HgSiNP (P3m1)
functional: PET-OMat-S (machine-learned potential)
remark: without LO-TO splitting
top zone-centre optical mode: 921 cm⁻¹